compound  space group  system  theory  remark  result
RuAl  Pm-3m, no. 221  freestanding (110) thin film (t = 1.9 nm), 9 atomic planes, ordered array of 7.9 H adatoms per nm² on the upper surface, at 300 K, current flow in the [001] direction  r2SCAN  not checked against measurements; a slightly lower magnetic state may exist  width-normalised ballistic conductance for a chemical potential shift of -0.2 eV 28.6 G₀/nm; width-normalised ballistic conductance for a chemical potential shift of -0.1 eV 28.7 G₀/nm; width-normalised ballistic conductance for a chemical potential shift of +0.1 eV 26.4 G₀/nm; width-normalised ballistic conductance for a chemical potential shift of +0.2 eV 23.8 G₀/nm
MoP  P-6m2  free-standing 0.56 nm thick (10-10) film, 4 atomic layers, unlike faces with the top one P-terminated, 300 K, current along [1-210]  RPBE on rescaled r2SCAN geometries  not checked against measurements  ballistic conductance per unit width 3.52 G₀/nm; ballistic Landauer conductance per cross-sectional area G/A 0.484 ×10¹⁵ S/m²; area-normalized ballistic conductance relative to bulk 0.801; relative conductivity σ/σ_bulk (constant-τ approximation, same τ for both) 0.509
CoSi  P213, no. 198  freestanding (110) thin film (t = 0.62 nm), 12 layers of atoms, both sides ending in Si and cut 0.58 Å out from the next Co/Si plane, temperature 300 K, conduction along [001]  RPBE on rescaled r2SCAN geometries  not checked against measurements; functionals differ widely on its moments  width-normalised ballistic conductance for a chemical potential shift of -0.2 eV 2.64 G₀/nm; width-normalised ballistic conductance for a chemical potential shift of -0.1 eV 2.14 G₀/nm; width-normalised ballistic conductance for a chemical potential shift of +0.1 eV 3.30 G₀/nm; width-normalised ballistic conductance for a chemical potential shift of +0.2 eV 3.63 G₀/nm
CoAl  Pm-3m, no. 221  freestanding (100) thin film (t = 1.27 nm), 9 atomic layers thick, Al-terminated top and bottom, current in the [010] direction at 300 K  r2SCAN on rescaled PBEsol geometries  not checked against measurements  ballistic conductance per unit width 10.1 G₀/nm; ballistic Landauer conductance per cross-sectional area G/A 0.617 ×10¹⁵ S/m²; area-normalized ballistic conductance relative to bulk 1.48; relative conductivity σ/σ_bulk (constant-τ approximation, same τ for both) 1.60; percentage of ballistic conductance carried by majority-spin electrons 72 %
Cu  Fm-3m  free-standing 1.24 nm thick (111) film, 6 atomic layers, with 9 O atoms/nm² adsorbed in an ordered layer on the top face, 300 K, current along [1-21]  r2SCAN  not checked against measurements; magnetic here, unlike the bulk, perhaps spuriously; functionals differ widely on its moments  width-normalised ballistic conductance for a chemical potential shift of -0.2 eV 12.7 G₀/nm; width-normalised ballistic conductance for a chemical potential shift of -0.1 eV 13.4 G₀/nm; width-normalised ballistic conductance for a chemical potential shift of +0.1 eV 12.7 G₀/nm; width-normalised ballistic conductance for a chemical potential shift of +0.2 eV 13.3 G₀/nm
NiAl  Pm-3m, no. 221  freestanding (100) thin film (t = 0.72 nm), 5-atomic-layer slab, Al termination on both surfaces, ordered N overlayer adsorbed on the upper one at a coverage of 6.1 atoms/nm², 300 K, current ∥ [010]  RPBE on rescaled r2SCAN geometries  not checked against measurements  ballistic conductance per unit width 8.02 G₀/nm; ballistic Landauer conductance per cross-sectional area G/A 0.852 ×10¹⁵ S/m²; area-normalized ballistic conductance relative to bulk 0.883; relative conductivity σ/σ_bulk (constant-τ approximation, same τ for both) 0.683
Rh  Fm-3m, no. 225  freestanding (110) thin film (t = 0.67 nm), 5 atomic planes, ordered array of 9.8 O adatoms per nm² on the upper surface, at 300 K, current flow in the [1-10] direction  RPBE on rescaled r2SCAN geometries  not checked against measurements; functionals differ widely on its moments  ballistic conductance per unit width 12.6 G₀/nm; ballistic Landauer conductance per cross-sectional area G/A 1.44 ×10¹⁵ S/m²; area-normalized ballistic conductance relative to bulk 0.636; relative conductivity σ/σ_bulk (constant-τ approximation, same τ for both) 0.351; ballistic conductance normalised by that of the bare film for the same transport direction 0.844
Au  Fm-3m, no. 225  freestanding (110) thin film (t = 1.17 nm), thickness 8 ML, temperature 300 K, current direction [001]  r2SCAN  not checked against measurements  width-normalised ballistic conductance for a chemical potential shift of -0.2 eV 11.2 G₀/nm; width-normalised ballistic conductance for a chemical potential shift of -0.1 eV 11.2 G₀/nm; width-normalised ballistic conductance for a chemical potential shift of +0.1 eV 10.9 G₀/nm; width-normalised ballistic conductance for a chemical potential shift of +0.2 eV 11.2 G₀/nm
Ag  Fm-3m, no. 225  freestanding (111) thin film (t = 1.42 nm), thickness 6 ML, temperature 300 K, current direction [1-21]  RPBE on rescaled r2SCAN geometries  not checked against measurements  width-normalised ballistic conductance for a chemical potential shift of -0.2 eV 15.1 G₀/nm; width-normalised ballistic conductance for a chemical potential shift of -0.1 eV 15.4 G₀/nm; width-normalised ballistic conductance for a chemical potential shift of +0.1 eV 15.6 G₀/nm; width-normalised ballistic conductance for a chemical potential shift of +0.2 eV 15.6 G₀/nm
Ir  Fm-3m, no. 225  freestanding (110) thin film (t = 1.09 nm), 8 atomic planes, ordered array of 9.5 Cl adatoms per nm² on the upper surface, at 300 K, current flow in the [001] direction  PBEsol on rescaled r2SCAN geometries  not checked against measurements; functionals differ widely on its moments; the adsorbed atoms are so close that they probably repel and overlap  ballistic conductance per unit width 15.6 G₀/nm; ballistic Landauer conductance per cross-sectional area G/A 1.12 ×10¹⁵ S/m²; area-normalized ballistic conductance relative to bulk 0.543; relative conductivity σ/σ_bulk (constant-τ approximation, same τ for both) 0.252
Ru  P63/mmc, no. 194  freestanding (0001) thin film (t = 0.64 nm), thickness 3 ML, temperature 300 K, current direction [11-20]  PBEsol + non-self-consistent spin-orbit coupling on rescaled r2SCAN geometries  not checked against measurements  width-normalised ballistic conductance for a chemical potential shift of -0.2 eV 12.0 G₀/nm; width-normalised ballistic conductance for a chemical potential shift of -0.1 eV 12.8 G₀/nm; width-normalised ballistic conductance for a chemical potential shift of +0.1 eV 13.8 G₀/nm; width-normalised ballistic conductance for a chemical potential shift of +0.2 eV 14.1 G₀/nm
Pt  Fm-3m, no. 225  freestanding (100) thin film (t = 0.39 nm), thickness 2 ML, temperature 300 K, current direction [011]  PBEsol + non-self-consistent spin-orbit coupling  not checked against measurements  width-normalised ballistic conductance for a chemical potential shift of -0.2 eV 6.22 G₀/nm; width-normalised ballistic conductance for a chemical potential shift of -0.1 eV 6.56 G₀/nm; width-normalised ballistic conductance for a chemical potential shift of +0.1 eV 5.70 G₀/nm; width-normalised ballistic conductance for a chemical potential shift of +0.2 eV 5.31 G₀/nm
RuSi  Pm-3m, no. 221  freestanding (111) thin film (t = 1.09 nm), 13 atomic layers thick, Si-terminated top and bottom, current in the [1-21] direction at 300 K  PBEsol on rescaled r2SCAN geometries  not checked against measurements  ballistic conductance per unit width 7.22 G₀/nm; ballistic Landauer conductance per cross-sectional area G/A 0.512 ×10¹⁵ S/m²; area-normalized ballistic conductance relative to bulk 1.13; relative conductivity σ/σ_bulk (constant-τ approximation, same τ for both) 0.813
Pd2Si  P-62m  free-standing 1.12 nm thick (10-10) film, 14 atomic layers, both faces Pd-terminated and cut 0.34 Å above the next Si layer, 300 K, current along [0001]  PBEsol on rescaled r2SCAN geometries  not checked against measurements  width-normalised ballistic conductance for a chemical potential shift of -0.2 eV 5.59 G₀/nm; width-normalised ballistic conductance for a chemical potential shift of -0.1 eV 4.54 G₀/nm; width-normalised ballistic conductance for a chemical potential shift of +0.1 eV 5.86 G₀/nm; width-normalised ballistic conductance for a chemical potential shift of +0.2 eV 5.74 G₀/nm
NiSi  Pnma  free-standing 0.67 nm thick (010) film, 4 atomic layers, with 3.5 H atoms/nm² adsorbed in an ordered layer on the top face, 300 K, current along [001]  PBEsol on rescaled r2SCAN geometries  not checked against measurements  width-normalised ballistic conductance for a chemical potential shift of -0.2 eV 3.14 G₀/nm; width-normalised ballistic conductance for a chemical potential shift of -0.1 eV 2.79 G₀/nm; width-normalised ballistic conductance for a chemical potential shift of +0.1 eV 2.55 G₀/nm; width-normalised ballistic conductance for a chemical potential shift of +0.2 eV 3.62 G₀/nm
NiSi2  Fm-3m, no. 225  freestanding (111) thin film (t = 0.62 nm), 6 atomic layers thick, terminated on each side by Si 0.78 Å above the next Ni plane before relaxation, ordered top-side F adsorption at 8×10¹⁴ atoms/cm², [1-21] transport at 300 K  r2SCAN  not checked against measurements  ballistic conductance per unit width 5.65 G₀/nm; ballistic Landauer conductance per cross-sectional area G/A 0.704 ×10¹⁵ S/m²; area-normalized ballistic conductance relative to bulk 1.23; relative conductivity σ/σ_bulk (constant-τ approximation, same τ for both) 1.30
ZrN  Fm-3m, no. 225  freestanding (110) thin film (t = 0.65 nm), thickness 4 ML, temperature 300 K, current direction [1-10]  r2SCAN  not checked against measurements; magnetic here, unlike the bulk, perhaps spuriously; functionals differ widely on its moments  width-normalised ballistic conductance for a chemical potential shift of -0.2 eV 4.46 G₀/nm; width-normalised ballistic conductance for a chemical potential shift of -0.1 eV 5.64 G₀/nm; width-normalised ballistic conductance for a chemical potential shift of +0.1 eV 7.06 G₀/nm; width-normalised ballistic conductance for a chemical potential shift of +0.2 eV 7.70 G₀/nm
MoSi2  I4/mmm, no. 139  freestanding (001) thin film (t = 0.78 nm), 6 atomic layers thick, terminated on each side by Si 1.29 Å above the next Mo plane before relaxation, current in the [110] direction at 300 K  PBEsol + non-self-consistent spin-orbit coupling on rescaled r2SCAN geometries  not checked against measurements; very sensitive to the Fermi level  width-normalised ballistic conductance for a chemical potential shift of -0.2 eV 7.56 G₀/nm; width-normalised ballistic conductance for a chemical potential shift of -0.1 eV 5.02 G₀/nm; width-normalised ballistic conductance for a chemical potential shift of +0.1 eV 5.93 G₀/nm; width-normalised ballistic conductance for a chemical potential shift of +0.2 eV 6.67 G₀/nm
Mo  Im-3m, no. 229  freestanding (111) thin film (t = 1.37 nm), thickness 15 ML, temperature 300 K, current direction [1-21]  PBEsol + non-self-consistent spin-orbit coupling on rescaled r2SCAN geometries  not checked against measurements  ballistic conductance per unit width 8.83 G₀/nm; ballistic Landauer conductance per cross-sectional area G/A 0.505 ×10¹⁵ S/m²; area-normalized ballistic conductance relative to bulk 0.399; relative conductivity σ/σ_bulk (constant-τ approximation, same τ for both) 0.134
Os  P63/mmc, no. 194  freestanding (0001) thin film (t = 0.43 nm), thickness 2 ML, temperature 300 K, current direction [1-100]  PBEsol on rescaled r2SCAN geometries  not checked against measurements  width-normalised ballistic conductance for a chemical potential shift of -0.2 eV 7.77 G₀/nm; width-normalised ballistic conductance for a chemical potential shift of -0.1 eV 7.91 G₀/nm; width-normalised ballistic conductance for a chemical potential shift of +0.1 eV 9.80 G₀/nm; width-normalised ballistic conductance for a chemical potential shift of +0.2 eV 10.4 G₀/nm
WC  P-6m2, no. 187  freestanding (0001) thin film (t = 2.41 nm), 17 atomic layers thick, W-terminated top and bottom, current in the [1-100] direction at 300 K  PBEsol on rescaled r2SCAN geometries  not checked against measurements  width-normalised ballistic conductance for a chemical potential shift of -0.2 eV 13.9 G₀/nm; width-normalised ballistic conductance for a chemical potential shift of -0.1 eV 11.7 G₀/nm; width-normalised ballistic conductance for a chemical potential shift of +0.1 eV 9.96 G₀/nm; width-normalised ballistic conductance for a chemical potential shift of +0.2 eV 8.69 G₀/nm
Al3Ti  I4/mmm, no. 139  freestanding (112) thin film (t = 0.69 nm), D022 structure, 3 atomic layers, 300 K, current along [11-1]  PBEsol on rescaled r2SCAN geometries  not checked against measurements; functionals differ widely on its moments  ballistic conductance per unit width 3.95 G₀/nm; ballistic Landauer conductance per cross-sectional area G/A 0.447 ×10¹⁵ S/m²; area-normalized ballistic conductance relative to bulk 0.868; relative conductivity σ/σ_bulk (constant-τ approximation, same τ for both) 0.420
IrSi  Pnma, no. 62  freestanding (100) thin film (t = 0.83 nm), 9 atomic layers thick, terminated on each side by Si 1.00 Å above the next Ir plane before relaxation, current in the [001] direction at 300 K  r2SCAN  not checked against measurements  ballistic conductance per unit width 5.90 G₀/nm; ballistic Landauer conductance per cross-sectional area G/A 0.549 ×10¹⁵ S/m²; area-normalized ballistic conductance relative to bulk 1.73; relative conductivity σ/σ_bulk (constant-τ approximation, same τ for both) 1.62
Co  Fm-3m, no. 225  freestanding (111) thin film (t = 0.8 nm), thickness 4 ML, temperature 300 K, current direction [10-1]  RPBE on rescaled PBEsol geometries  not checked against measurements; a lower magnetic state may have been missed  ballistic conductance per unit width 12.2 G₀/nm; ballistic Landauer conductance per cross-sectional area G/A 1.15 ×10¹⁵ S/m²; area-normalized ballistic conductance relative to bulk 0.724; relative conductivity σ/σ_bulk (constant-τ approximation, same τ for both) 0.878; percentage of ballistic conductance carried by majority-spin electrons 46 %
PtSi  Pnma, no. 62  freestanding (100) thin film (t = 0.84 nm), 12 atomic layers thick, terminated on each side by Si 0.96 Å above the next Pt plane before relaxation, current in the [010] direction at 300 K  r2SCAN  not checked against measurements  width-normalised ballistic conductance for a chemical potential shift of -0.2 eV 6.07 G₀/nm; width-normalised ballistic conductance for a chemical potential shift of -0.1 eV 5.90 G₀/nm; width-normalised ballistic conductance for a chemical potential shift of +0.1 eV 5.34 G₀/nm; width-normalised ballistic conductance for a chemical potential shift of +0.2 eV 4.79 G₀/nm
TiSi2  Fddd, no. 70  freestanding (111) thin film (t = 0.5 nm), a < b < c setting, 8 atomic planes, Si-terminated top and bottom, as-cut spacing of 0.28 Å to the next Si plane, 300 K, I ∥ [10-1]  r2SCAN  not checked against measurements; partly reconstructed from the ideal cut  width-normalised ballistic conductance for a chemical potential shift of -0.2 eV 3.35 G₀/nm; width-normalised ballistic conductance for a chemical potential shift of -0.1 eV 3.33 G₀/nm; width-normalised ballistic conductance for a chemical potential shift of +0.1 eV 3.07 G₀/nm; width-normalised ballistic conductance for a chemical potential shift of +0.2 eV 2.83 G₀/nm
TiAl  P4/mmm, no. 123  freestanding (110) thin film (t = 0.7 nm), indices of the four-atom cell, 5 atomic layers, both faces Al-terminated, 300 K, current along [1-10]  r2SCAN  not checked against measurements; magnetic here, unlike the bulk, perhaps spuriously; functionals differ widely on its moments  ballistic conductance per unit width 6.74 G₀/nm; ballistic Landauer conductance per cross-sectional area G/A 0.743 ×10¹⁵ S/m²; area-normalized ballistic conductance relative to bulk 0.883; relative conductivity σ/σ_bulk (constant-τ approximation, same τ for both) 1.04; percentage of ballistic conductance carried by majority-spin electrons 50 %
TiN  Fm-3m  free-standing 0.64 nm thick (100) film, 3 atomic layers, with 5.6 N atoms/nm² adsorbed in an ordered layer on the top face, 300 K, current along [001]  r2SCAN  not checked against measurements; the adsorbed layer is unstable against desorbing as molecules  width-normalised ballistic conductance for a chemical potential shift of -0.2 eV 5.84 G₀/nm; width-normalised ballistic conductance for a chemical potential shift of -0.1 eV 6.74 G₀/nm; width-normalised ballistic conductance for a chemical potential shift of +0.1 eV 6.82 G₀/nm; width-normalised ballistic conductance for a chemical potential shift of +0.2 eV 7.53 G₀/nm
Ni2Si  Pnma, no. 62  freestanding (100) thin film (t = 0.49 nm), [010] transport at 300 K, 12-atomic-layer slab with two Ni-terminated surfaces, each cleaved 0.63 Å above the underlying Ni layer  PBEsol on rescaled r2SCAN geometries  not checked against measurements  ballistic conductance per unit width 5.26 G₀/nm; ballistic Landauer conductance per cross-sectional area G/A 0.827 ×10¹⁵ S/m²; area-normalized ballistic conductance relative to bulk 1.25; relative conductivity σ/σ_bulk (constant-τ approximation, same τ for both) 0.893
Nb  Im-3m, no. 229  freestanding (110) thin film (t = 1.17 nm), thickness 5 ML, temperature 300 K, current direction [001]  RPBE on rescaled r2SCAN geometries  not checked against measurements  width-normalised ballistic conductance for a chemical potential shift of -0.2 eV 27.8 G₀/nm; width-normalised ballistic conductance for a chemical potential shift of -0.1 eV 25.8 G₀/nm; width-normalised ballistic conductance for a chemical potential shift of +0.1 eV 23.9 G₀/nm; width-normalised ballistic conductance for a chemical potential shift of +0.2 eV 22.8 G₀/nm
Al3Sc  Pm-3m  free-standing 2.36 nm thick (111) film, 10 atomic layers, 300 K, current along [10-1]  r2SCAN  not checked against measurements  width-normalised ballistic conductance for a chemical potential shift of -0.2 eV 12.4 G₀/nm; width-normalised ballistic conductance for a chemical potential shift of -0.1 eV 12.0 G₀/nm; width-normalised ballistic conductance for a chemical potential shift of +0.1 eV 11.0 G₀/nm; width-normalised ballistic conductance for a chemical potential shift of +0.2 eV 10.1 G₀/nm
VSi2  P6222  free-standing 0.35 nm thick (10-10) film, 5 atomic layers, both faces Si-terminated and cut 0.64 Å above the next Si layer, 300 K, current along [0001]  RPBE on rescaled r2SCAN geometries  not checked against measurements; functionals differ widely on its moments  ballistic conductance per unit width 3.27 G₀/nm; ballistic Landauer conductance per cross-sectional area G/A 0.719 ×10¹⁵ S/m²; area-normalized ballistic conductance relative to bulk 1.74; relative conductivity σ/σ_bulk (constant-τ approximation, same τ for both) 2.34; percentage of ballistic conductance carried by majority-spin electrons 49 %